Calculated properties

Calculations on Sc on Si's site next to a vacancy of C in 4H-SiC [P63mc] (on the hexagonal site of C and the quasi-cubic site of Si, net spin 0 μB at charge +1 and 1 μB at charge 0) with HSE06 + one-dimensional multiphonon theory (remark: from an extrapolated curve; other routes probably dominate; such values missed their lab check badly, and real capture can be far faster) yield a direct multiphonon electron capture cross-section at room temperature, charge state +1 of 1.3e-18 cm², a direct multiphonon electron capture cross-section at 150 K, charge state +1 of 8e-19 cm², a direct multiphonon electron capture cross-section at 450 K, charge state +1 of 3.3e-18 cm², an electron trapping coefficient at room temperature via direct multiphonon emission, trap charge state +1 prior to capture of 2.5e-11 cm³/s and an activation energy of the electron capture cross-section near 300 K, charge state +1 of 0.04 eV.
Calculations on the reaction O-Hf(C5H5)(NMe2)2* + H2O → O-Hf(C5H5)(NMe2)(OH)* + HNMe2 (co-reactant's ligand exchange; following O-H* + HfCp(NMe2)3 → O-Hf(C5H5)(NMe2)2* + HNMe2; the grafted Hf is bonded to two O and one OH of the surface) on hydroxylated m-HfO2(001), OH_br density = 7.6 nm⁻² (br = bridging) (1.06 nm² cell) with rev-vdW-DF2//r2SCAN+rVV10 (remark: r2SCAN+rVV10 missed its lab check on barriers; a higher saddle may lie on the way; the barrier may be largely the molecule's release from another site; the path ends above the lowest product, and the step's own rise may be far lower) yield a max(Ej − Ei) over all states i and later states j of the reaction path, including the desorbed state of 0.87 eV.
Calculations on an extra Au atom in organosilicate glass (SiCOH) with CH2 as a quarter of its bridges (charge +3, Fermi level at mid-gap, mean over cells' lowest sites) with r2SCAN (remark: not checked against measurements; the glass is a bond-switching model) yield an E_sol (ref. bulk Au) of 9.95 eV and a solution energy relative to an isolated Au atom of 6.52 eV.
Calculations on a F_i-Se_Si pair in c-Si (in its lowest form at each charge) with HSE06 yield a (+/0) level relative to the valence band maximum of 1.08 eV, a pressure coefficient of the (+1/0) transition level relative to the valence band maximum of -12 meV/GPa and a linear pressure coefficient of E_CBM − ε(+1/0) of -6 meV/GPa.
Calculations on an ordered monolayer of the carboxylic acid C12H25NO2 (R-COOH → RCOO* + ½ H2, R = 11-aminoundecyl) on clean Cu(100) (3.94 molecules per nm², 1 per cell) with rev-vdW-DF2 yield a number of tail bonds in the gauche conformation of 0 per cell, a mean number of surface anchoring bonds of 3 per molecule and a bond length ⟨r(O_mol–Cu_surf)⟩ of 2.07 Å.
With HISS, we obtain for Sn_In with added F near the a-HfO2/a-In2O3 interface (3.0 Å into the amorphous In2O3 from interface 1) (remark: one site in one model; shallow levels aren't counted) an energetically favored charge state with the Fermi level at the top of the valence band of amorphous In2O3 of 2 e and a stable charge state at the CBM of amorphous In2O3 of 0.00 e.
With r2SCAN+rVV10, we obtain for a surface Ga atom (bonded to 2 As, and to O of the adsorbate; 1.1 Å below the adsorbate-free surface's top heavy atom) beside reacted O3 (split into O2 (on As and Ga) and O (on As and Ga)) on clean (110)-oriented In0.5Ga0.5As surface (coverage 0.69 per nm²) (remark: the alloy is an ordered stand-in; other products may be lower) a Ga-As bond length (min) of 2.36 Å, a distance from Ga to its farthest bonded As neighbor of 2.37 Å and a r(Ga_surf–O_ads) of 1.90 Å.
Calculations on an In atom (with a share of the trapped electrons; neighbours O at 2.07, 2.21, 2.21, 2.38 and 2.42 Å; nearest metal Ga at 2.86 Å; 1.81 Å from the defect) at an O vacancy with one H 3.7 Å away (charge -1; as H on metal; the missing O was bonded to 4 In; the metals nearest to the vacant site are Ga at 1.7 Å, In at 1.7 Å, In at 1.8 Å, In at 3.2 Å and Zn at 3.6 Å) in amorphous phase of In-Ga-Zn-O with 4:1:1 cation stoichiometry with r2SCAN ΔSCF (remark: not checked against measurements; a learned potential made the glass; it may ionize in a larger cell; metals trap two of the electrons, and in HSE06 such forms are almost never as stable as charge +1; without the cell's charged background, about 0.2 eV higher per unit of positive charge) yield a ΔEB(In 3d) with respect to the pristine-film In average of -0.12 eV.
With rev-vdW-DF2, we obtain for WOF3(a) → WOF2(a) + F(a) on Si-terminated t-WSi2(112) predosed to a coverage of 12.9 O atoms/nm² (1.24 nm² cell) (remark: this method missed its lab check on clean surfaces' barriers; the surface itself rearranges; the layer rearranges into a higher form than its reference, and a lower one may exist; may include a further rebuilding of the surface; a reactant or product has no intact minimum; further bonds break past the saddle) a forward barrier Ea,fwd, referenced to the adsorbed reactant of 0.03 eV.
Calculations on gaseous Rh(OMe)2 (name: dimethoxorhodium) with G0W0@ωB97X-D3(BJ)//ωB97X-D3(BJ) (remark: not checked against measurements) yield an electron binding energy of occupied level 1, numbered downward from the highest with degenerate levels taken together of 8.6 eV, an electron binding energy of occupied level 2, numbered downward from the highest with degenerate levels taken together of 8.8 eV, an electron binding energy of occupied level 3, numbered downward from the highest with degenerate levels taken together of 9.1 eV, an electron binding energy of occupied level 4, numbered downward from the highest with degenerate levels taken together of 9.4 eV, an electron binding energy of occupied level 5, numbered downward from the highest with degenerate levels taken together of 9.8 eV and an electron binding energy of occupied level 6, numbered downward from the highest with degenerate levels taken together of 10.0 eV.
Calculations on an O atom (bonded to 3 In; 3.17 Å from the defect) at an O vacancy holding two H (charge +2; as one H on metal and a hydroxyl; the missing O was bonded to 1 In, 1 Ga and 1 Zn; nearest metals Ga at 1.7 Å, In at 2.3 Å, Zn at 2.4 Å, In at 3.3 Å and Zn at 3.4 Å) in amorphous In-Ga-Zn oxide (In:Ga:Zn = 2:1:2) with LAK on r2SCAN geometries (remark: such values missed their lab check; a learned potential made the glass) yield a ¹⁷O C_Q of 3.15 MHz.
With r2SCAN+rVV10, we obtain for the band of the antisymmetric N-H stretch of weakly hydrogen-bonded NH2 bonded to Hf and Si (one mode per cell) at the reacting site before the step N-HfCl3* + NH3 → N-HfCl2(NH2)* + HCl (earlier: HfCl4 binds at N-H and loses Cl as HCl) on (0001)-oriented β-Si3N4 with 6.0 NH2 and 6.0 NH surface species per nm² (1.5 nm² cell) a H···Cl/N H-bond length of 2.49 Å.
With a mean-field microkinetic model on r2SCAN+rVV10//rev-vdW-DF2 (worse than guessing on published processes), we obtain for thermal ALD of Ru on Ru(10-11) from Ru(acac)2(CO)2, then O2, then H2 (doses: 10 Pa for 2 s then 100 Pa for 10 s then 100 Pa for 10 s, with 5 s purges, acac: acetylacetonate) (remark: this model missed its lab check; the precursor already loosens a ligand as it lands; the model has no sink for the precursor's carbon, so any that stays limits growth; saturation is unsure, as dense layers rebuild the surface) an ALD window lower temperature limit, 50–400 °C scan of 75 °C.
With r2SCAN+rVV10//rev-vdW-DF2, we obtain for the dissociation of adsorbed SiH2Br2 into adsorbed SiH2Br and Br on Mo(321) (remark: the same calculation in rev-vdW-DF2 missed its lab check; it probably has a faster way to split; the saddle is mainly another motion than the bond's breaking; further bonds break past the saddle) a forward barrier Ea,fwd, referenced to the adsorbed reactant of 0.02 eV and a TS energy vs. gas-phase reactant of -1.12 eV.
Calculations on Al(acac)I adsorbed on Al/Cu-terminated θ-CuAl2(101) (acac: acetylacetonate) with optB88-vdW//rev-vdW-DF2 (remark: the same calculation in rev-vdW-DF2 missed its lab check) yield a formation energy E_f with respect to solid aluminum and gaseous CH4, H2O, HI and H2 of 0.67 eV.
With HSE06, we obtain for an Y_Ti-Al_Ti pair in anatase TiO2 (charge -1, spin 1/2, about Cs symmetry, nucleus: Y with 6 O at 2.12 to 2.34 Å, part of the defect, 2.34 Å from the atom with the most spin) (remark: this charge is never the stable one; the isotropic part lacks core polarization) a smallest-magnitude principal value of the ⁸⁹Y hyperfine tensor of 4.02 MHz, an intermediate-magnitude principal component of A(⁸⁹Y) of 5.23 MHz and a ⁸⁹Y HFC principal value (largest in magnitude) of 5.85 MHz.